DFT results

PBE gives Mn (elemental manganese) [No. 69] (15 GPa) a maximum distance from Mn to its first-shell neighbors of 2.777 Å and a (V − V_0)/V_0 of -6.680 %.
PBEsol gives PbRuO₃Se [No. 38] an atomic volume of 15.6 Å³ per atom.
SevenNet-0 (machine-learned potential) gives RuZrTiN₃ [No. 156] a formation energy of -0.90 eV/atom.
PBE gives Pd₃Nb₂S₈ [No. 55] ((001) in-plane biaxial strain of -2.25%) an a of 10.55 Å, a b-axis lattice constant of 14.57 Å, a c of 3.495 Å, a D_calc of 4.707 g/cm^3, an average distance from each atom to its closest neighbor of 2.369 Å and a minimum first-shell coordination distance d_min of Pd of 2.332 Å.
SevenNet-0 (machine-learned potential) predicts that Ni₄In₃Si₃ [No. 6] (remark: doubtful: it relaxed to a cell whose proportions differ from the given one's by over 8%) has a Voigt–Reuss–Hill shear modulus of 16.52 GPa and a Hill Young's modulus E_H of 45.75 GPa.
PBE predicts that InGaPAs [No. 156] (uniaxial strain ∥ [0001]: -3%, transverse dimensions constant) has an average distance from each atom to its closest neighbor of 2.436 Å, a minimum first-shell coordination distance d_min of In of 2.532 Å and a maximum distance from In to its first-shell neighbors of 2.624 Å.
r²SCAN gives VW₂Si₆ [No. 12] a mean V-site bond distance (CN = 10) of 2.565 Å.
rev-vdW-DF2 gives ZrMoSn2S4Se4 [P3m1] a density of states N(E) averaged over approximately E_F ± 0.4 eV of 0.401 states/eV per atom.
PBEsol gives HfTi₃O₈ [No. 6] an a of 6.034 Å, a b-axis lattice constant of 3.789 Å, a c of 9.143 Å, a D_calc of 3.575 g/cm^3, an average distance from each atom to its closest neighbor of 1.855 Å and a ∠(a, c) of the conventional cell of 90.78 degrees.
MACE-MPA-0 (machine-learned potential) predicts that La₃YN [No. 221] has a formation energy of -0.52 eV/atom.
MACE-MPA-0 (machine-learned potential) gives Cs₂Sr₈Si₃S₅ [No. 42] a formation energy of -0.96 eV/atom.
LDA gives PtCuGe2 [Pnnm] a density of states N(E) averaged over approximately E_F ± 0.2 eV of 0.350 states/eV per atom.